- tetragonal (P42/nmc) HfO2 with Ce on 12.5% of the cation sites, with the dopants clustered on neighbouring sites, stress-free, Hf28Ce4O64 cell: r2SCAN+rVV10 (remark: this method missed its lab check; the tetragonal cell is distorted, and is tetragonal only on average; the cell is held, and may deform if free; functionals disagree widely) ⟨ε^S⟩, static relative permittivity 66.3, ε_min^S (static, smallest principal value) 19.9, second-largest principal static permittivity at constant strain 77.9, highest principal static relative permittivity at constant strain 101.2
- Ce-doped SrTiO3 perovskite (1 Ce replacing Ti per 8 f.u.), stress-free, space group R3, pseudocubic axes a ≤ b ≤ c, single domain at 0 K and fixed strain: DFT (LDA) (remark: the same calculation in r2SCAN+rVV10 missed its lab check; the cell is polar, so this may be a frozen ferroelectric's response; omits the quantum motion that keeps real SrTiO3 non-polar) orientationally averaged static dielectric constant 50.8, static ε_r (E ∥ a) 50.8, total (electronic + ionic) dielectric constant along b 50.8, c-axis static κ 50.8
- Ge-substituted Pca2₁ Hf0.5Zr0.5O2, 6.25% of cation sites, (111) film, biaxial strain ε = +1%, one quasi-random cation arrangement in a Hf15Zr15Ge2O64 cell: DFT-PBEsol (remark: not checked against measurements) ⟨ε^S⟩, static relative permittivity 26.5, out-of-plane static relative permittivity of the film, strain-clamped 26.4, ⟨ε_∞⟩ 5.28, static relative permittivity ε_r along the long axis a at constant strain 21.0, b-axis static k value at fixed strain 29.6, static dielectric constant along the polar c axis at fixed strain 28.8
- perovskite SrTiO3 with 2 Ca for Sr in 8 formula units, one quasi-random cell, stress-free, space group Pmm2, pseudocubic axes a ≤ b ≤ c, single domain at 0 K and fixed strain: DFT (LDA) (remark: the same calculation in r2SCAN+rVV10 missed its lab check; the perovskite cell's tilts and polarity may come from its cation order; the cell is polar, so this may be a frozen ferroelectric's response; omits the quantum motion that keeps real SrTiO3 non-polar) orientationally averaged static dielectric constant 244, static ε_r (E ∥ a) 311, total (electronic + ionic) dielectric constant along b 278, c-axis static κ 143
- perovskite CaTiO3 with 2 Ta for Ti and 1 Ca vacancy in 8 formula units, lowest arrangement found, stress-free, space group P1, pseudocubic axes a ≤ b ≤ c, single domain at 0 K and fixed strain: DFT-PBEsol (remark: the same calculation in r2SCAN+rVV10 missed its lab check; the cell is polar, so this may be a frozen ferroelectric's response; r2SCAN+rVV10 overestimates undoped CaTiO3's permittivity) orientationally averaged static dielectric constant 104, static ε_r (E ∥ a) 124, total (electronic + ionic) dielectric constant along b 133, c-axis static κ 54.0
- Hf0.5Zr0.5O2 in the polar orthorhombic Pca2_1 structure with La replacing 6.25% and Ge replacing 3.12% of the cations, charge-balanced by vacancies on 1.56% of the O sites, σ = 0, single SQS configuration, Zr15Hf14La2GeO63: DFT (LDA) ⟨ε^S⟩, static relative permittivity 24.2, static relative permittivity ε_r along the long axis a at constant strain 20.4, b-axis static k value at fixed strain 26.0, static dielectric constant along the polar c axis at fixed strain 26.1
- charge-compensated Al-doped tetragonal ZrO2 (P42/nmc) with Al on 6.25% of cation sites and vacancies on 1.56% of O sites, on a (111) polar-phase template at +3% epitaxial strain, in its own energetically favored orientation, one Zr30Al2O63 quasirandom configuration: DFT-PBEsol (remark: the same calculation in r2SCAN+rVV10 missed its lab check; the tetragonal cell is distorted, and is tetragonal only on average) ⟨ε^S⟩, static relative permittivity 41.2, static κ normal to the film at fixed strain, fourfold axis about 55° off the film normal 30.2, ε_min^S (static, smallest principal value) 20.3, second-largest principal static permittivity at constant strain 35.5, highest principal static relative permittivity at constant strain 67.7
- vacancy-compensated Mg-doped ZrO2 (monoclinic, P21/c) with 3.12% Mg on cation sites and 1.56% vacancies on O sites, on a (001) polar-phase template at +3% epitaxial strain, in its own energetically favored orientation, one Zr31MgO63 quasirandom configuration: DFT-r2SCAN (remark: not checked against measurements) ⟨ε^S⟩, static relative permittivity 20.2, low-frequency clamped dielectric constant normal to the film, long and twofold axes in-plane 21.8, ⟨ε_∞⟩ 4.76, ε_min^S (static, smallest principal value) 17.4, second-largest principal static permittivity at constant strain 21.3, highest principal static relative permittivity at constant strain 21.8